DFT results

Within LAK on r2SCAN geometries, a Zn atom (bonded to 4 O; 2.62 Å from the defect) at interstitial H (charge -1; as a hydroxyl; nearest metals In at 2.5 Å, Ga at 2.5 Å, Ga at 2.6 Å, Zn at 2.6 Å and In at 3.1 Å) in low-density amorphous structure of InGaZnO₄ at 5.53 grams per cubic centimetre (remark: such values missed their lab check; a learned potential made the glass; metals trap two of the electrons, and in HSE06 such forms are almost never as stable as charge +1; includes a lasting rearrangement of the glass) is found to have a ⁶⁷Zn quadrupolar coupling constant C_Q of 25.1 MHz.